Computed values

Q: What does GGA-PBE give for HfSnSi2O8 (I-4m2) (+1% biaxial strain in the (110) plane)?
A: The calculated electronic band gap is 2.54 eV.